First-principles data

amorphous Ga-Zn-O with Ga:Zn = 5:1, Ga atom (bonded to 4 O; 3.52 Å from the defect) at an O vacancy holding one H (charge +1; as H on metal; the missing O was bonded to 2 Ga and 1 Zn; nearest metals Ga at 2.0 Å, Ga at 2.0 Å, Zn at 2.6 Å, Ga at 3.1 Å and Ga at 3.3 Å) by HSE06 on r2SCAN geometries (remark: such values missed their lab check; a learned potential made the glass; the sign means little, as η is near 1) => ⁷¹Ga quadrupolar coupling constant C_Q -10.1 MHz
amorphous Ga2O3, Ga atom (bonded to 4 O; 3.10 Å from the defect) at an O vacancy holding one H (charge +1; as H on metal; the missing O was bonded to 3 Ga; nearest metals Ga at 1.8 Å, Ga at 2.2 Å, Ga at 2.3 Å, Ga at 3.1 Å and Ga at 3.6 Å) by HSE06 on r2SCAN geometries (remark: such values missed their lab check; a learned potential made the glass) => ⁷¹Ga quadrupolar coupling constant C_Q -12.8 MHz
amorphous Ga-Zn oxide (Ga:Zn = 2:1), Ga atom (with a share of the trapped electrons; neighbours O at 1.87, 1.92 and 1.98 Å; nearest metal Ga at 2.45 Å; 1.82 Å from the defect) at an O vacancy holding one H (charge -1; as H on metal; the missing O was bonded to 3 Ga; nearest metals Ga at 1.7 Å, Ga at 1.8 Å, Ga at 2.2 Å, Zn at 2.9 Å and Ga at 3.1 Å) by r²SCAN (remark: such values missed their lab check; a learned potential made the glass; metals trap two of the electrons) => ⁷¹Ga quadrupolar coupling constant C_Q 24.6 MHz, quadrupolar asymmetry 0.73